DFT results

Task: estimate the r²SCAN result for Ni10GaB3 in Fm-3m, cubic.
Answer: E_form -0.27 eV atom⁻¹

Q: What does r²SCAN give for Cs6PbF8 in R-3, rhombohedral?
A: The E_form is -2.77 eV atom⁻¹.

Q: What does r²SCAN+rVV10 give for Zn3AsICl2 in Pm, monoclinic?
A: The E_form is -0.81 eV atom⁻¹.

Q: What does r²SCAN+rVV10 give for BaSm2S4 in Pnma, orthorhombic?
A: The E_form is -2.48 eV atom⁻¹.